formula  system  functional  remark  harmonic vibrational wavenumber ν̃ [cm^-1]  harmonic wavenumber after deuteration (H → D) [cm^-1]
hydroxylated α-cristobalite SiO2(101) (single silanols, 4.9 OH/nm²)  band of the torsion of OH bonded to Zr (one mode per cell) at the reacting site before the step Zr-O-H* + HfCl4 → Zr-O-HfCl3* + HCl (earlier: ZrCl4 binds at O-H and loses Cl as HCl, then H2O replaces the grafted group's Cl with OH, releasing HCl (three times)), simulation cell of 1.6 nm²  r²SCAN+rVV10  such values missed their lab check in r2SCAN+rVV10; less sure, as it couples to atoms that were held  440  330